Computed values

Within r2SCAN, Sr3SnZr2O9 (Cmmm) (at 12 GPa) is found to have a lattice constant a of 5.702 Å, a lattice constant b of 17.11 Å, a lattice constant c of 4.048 Å, a density of 5.955 g/cm³, a mean distance to the nearest neighbour of 2.172 Å and a mean distance from the Sr site to its 12 nearest neighbours of 2.855 Å.
Sr₂Fe₂Al (#5) was studied in PBE, where its lattice constant a equals 10.00 Å, its lattice constant b equals 6.100 Å, its lattice constant c equals 9.568 Å and its β of the conventional cell equals 121.4 °.